Computed values

Compound, Space group, Method, Remark, ΔEf [eV per atom]
ScGaInBN4, Pm, RPA@r2SCAN, -, -0.61
Pb2Cd2SnS5, I4mm, PBEsol, -, -0.49
Pd2AgSn6, C2/m, SCAN+rVV10, doubtful: it includes the strain energy of another functional's geometry, -0.16
Na2NiH4, I4/mmm, PET-OMat-S (machine-learned potential), -, -0.19
CuBi2O6, C2, MACE-MPA-0 (machine-learned potential), -, -0.84
CoPd5, Cmmm, PET-OMat-S (machine-learned potential), -, 0.01
Bi2S2Se, R3m, rev-vdW-DF2, -, -0.45
PbHgSe2, P4/mmm, HSE06, doubtful: it includes the strain energy of another functional's geometry, -0.05
B7N4P3, I-4m2, r²SCAN, -, -0.54
MoTi3S4Se4, P3m1, SCAN+rVV10, doubtful: it includes the strain energy of another functional's geometry, -1.17
SiSb4S7, P-3m1, HSE06, doubtful: it includes the strain energy of another functional's geometry, -0.09
ordered Hg0.5Cd0.5Se0.5Te0.5, P3m1, LDA, doubtful: it includes the strain energy of another functional's geometry, -0.24